Calculated properties

When a complex of a carbon monovacancy and a carbon monovacancy in 4H-SiC (4H polytype, charge -1, spin 1/2, on the quasi-cubic site of C and the quasi-cubic site of C, about C1 symmetry) is calculated with DD-PBE0 on HSE06 geometries, the integrated spin density summed over all C sites is 0.26 electrons and the integrated spin density summed over all Si sites is 0.74 electrons. We ran PBE0-D3(BJ)//ωB97X-D3(BJ) on the dissociation of SnHI3 into SnHI2 and I in the gas phase (remark: not checked against measurements) and found that its ΔE_diss(0 K) is 2.47 eV. When Pt(MeCp)Me3 adsorbed on bare Ir(111) (coverage 0.98 per nm², intact) is calculated with vdW-DF2 (remark: the same calculation in r2SCAN+rVV10 missed its lab check), the adsorption energy, defined as E(adsorbate/surface) − E(surface) − E(free adsorbate) is -0.74 eV. We ran r²SCAN with HSE06 band edges + a polaron self-interaction correction on boron on the gallium site in ZnInGaO4 (R3m, No. 160) (remark: such peaks were too low in GaN) and found that its emission maximum assuming radiative electron capture by a center of charge +1 is 0.90 eV. We ran r²SCAN+rVV10 on the band of the Ga-N stretch of NH2 bonded to Ga (mixed with the torsion of NH2 bonded to Ga; motion of the slab's own bonds; 10 modes per cell) on GaN(0001) surface with 75% of the surface Ga sites terminated by NH2 and 25% by NH3 (1.0 nm² cell) (remark: not checked against measurements; the slab has an unscreened polarization field) and found that its out-of-plane IR intensity per cell is 100 km/mol. When the conversion of adsorbed CH2CH and adsorbed oxygen into adsorbed C2H2 and adsorbed OH on Ru(10-11) is calculated with RPBE//rev-vdW-DF2, the activation energy E_a (reference: reactants adsorbed separately) is 1.04 eV. We ran r²SCAN+rVV10 on originally adsorbate-free NiSi(010) (space group setting Pnma, shortest cell edge b) after an uptake of 0.9 I atoms/nm² (1.13 nm² cell) (remark: the starting surface has a lower form) and found that its work function Φ is 4.91 eV and its shift in work function (ΔΦ) caused by the surface modification is 0.12 eV. When the initial uptake of tetrakis(dimethylamido)hafnium after the inhibitor (dimethylamino)trimethylsilane (100 Pa; a layer with a one-molecule gap in each cell wherever it stays) on clean TiN(100) vs. a-HfO2 with 6.7 OH/nm² (precursor at 10 Pa) is calculated with transition-state theory on rev-vdW-DF2//r²SCAN+rVV10 (no better than guessing on published processes) (remark: this method missed its lab check on sticking probabilities; first steps on ideal surfaces, not a film's selectivity; one patch of a glass that a learned potential made; this approach missed its lab check on selectivity; uptake on HfO2 is rough; uptake on TiN(100) may be too high), the lg of the uptake rate on TiN(100) relative to that on HfO2, at 150 °C is 3.1 and the lg of the uptake rate on TiN(100) relative to that on HfO2, at 250 °C is 4.3. We ran PBE0-D3(BJ)//ωB97X-D3(BJ) on the gas-phase dissociative electron attachment e⁻ + SbHMe2 → SbHMe + CH3⁻ (remark: not checked against measurements) and found that its thermodynamic threshold (T = 0 K) is 2.49 eV. When the first transition state in the aqueous cleavage of the Si-H bond of Si(GeH3)2F-H (a cluster model of SiGe) by HF (3 further explicit waters, etchant at 1 mol/L, associative path; at this point: Si-F forms and H transfer) is calculated with B3LYP-D4/C-PCM, the r(Si–H_leaving) is 1.479 angstrom, the magnitude of the imaginary frequency ν‡ is 129 cm⁻¹, the length of the partially formed Si-F bond is 2.364 angstrom and the angle θ between the incipient bond and the bond to the leaving group (LG) is 77 deg. We ran r²SCAN ΔSCF on r²SCAN+rVV10 geometries on a C atom (bonded to H and 2 C; one of 5 alike) of intact adsorbed aniline on amino-functionalized (001) facet of monoclinic-phase HfO2, carrying 3.8 NH2 bridges and 3.8 OH bridges per nm² (coverage 0.95 per nm²) (remark: its lab check passed, but had no case like this; the surface is metastable, as it has a lower form) and found that its C 1s core-level binding energy (CLBE, from the surface's pre-adsorption vacuum level, aligned to one measured peak) is 289.44 eV. When gaseous AlMe2(vinyl)⁺ (doublet, cation of: dimethyl(vinyl)aluminium) is calculated with ωB97X-D3(BJ), the shortest centre–ligand Al–C bond distance is 1.915 angstrom, the longest Al(center)–C(ligand) distance is 2.141 angstrom, the smallest angle between two Al–C bonds at the same Al atom is 106 deg and the largest C–Al–C bond angle is 145 deg. When an N vacancy near the interface of Si3N4 on the polar faces of GaN (1.4 Å into the GaN from interface 1, the Ga face, (0001), of GaN against Si3N4, at a site bonded to 4 Ga) is calculated with TASK (remark: one site in one model; the same calculation in HSE06 missed its lab check), the disproportionation energy U_eff for 2 D^q → D^(q+1) + D^(q−1), q = +2 is -0.24 eV, the disproportionation energy U_eff for 2 D^q → D^(q+1) + D^(q−1), q = +1 is 2.81 eV and the disproportionation energy U_eff for 2 D^q → D^(q+1) + D^(q−1), q = 0 is 0.19 eV. We ran rev-vdW-DF2 on an adlayer of SiH on Mo(321) (1.11 nm² cell) and found that its work function of the adsorbate-covered surface at 7.2 per nm² is 4.78 eV, its mean atoms-in-molecules (Bader) net charge per adsorbate at 7.2 per square nanometre is -0.27 e, its work function of the adsorbate-covered surface at 9.0 per nm² is 4.74 eV, its mean atoms-in-molecules (Bader) net charge per adsorbate at 9.0 per square nanometre is -0.23 e, its work function of the adsorbate-covered surface at 10.8 per nm² is 4.72 eV and its mean atoms-in-molecules (Bader) net charge per adsorbate at 10.8 per square nanometre is -0.19 e. When the gas-phase dissociative ionization e⁻ + CH2NHMe → MeN=CH2⁺ + H + 2 e⁻ (parent molecule: methylaminomethyl radical) is calculated with B2GP-PLYP-D3(BJ)//ωB97X-D3(BJ) (remark: not checked against measurements), the thermodynamic threshold (T = 0 K) is 10.45 eV. We ran transition-state theory on optB88-vdW//r²SCAN+rVV10 on the reaction Ru(tmm)(CO)3 → Ru(tmm)(CO)2* + CO* (Ru(tmm)(CO)3 = tricarbonyl(trimethylenemethane)ruthenium) at a full inhibitor layer of butylphosphonic acid (bound by BuPO3H2 → PC4H10O3* + ½ H2; 5.4 per nm²) on pristine Cu(111) (1.48 nm² cell, gas at 10 Pa) (remark: not checked against measurements; a higher saddle may lie on the way; a surface atom is drawn up, over an unknown barrier; an unconfirmed saddle; the inhibitors move aside, over an unknown barrier; with estimated vibrations) and found that its decadic logarithm of the rate coefficient in s⁻¹ for reaction out of the adsorbed state at 250 °C is -15.2.